alpha-MgH2 (space group P42/mnm, no. 136) was studied in HSE06, where its calculated E_g (direct) equals 5.780 eV.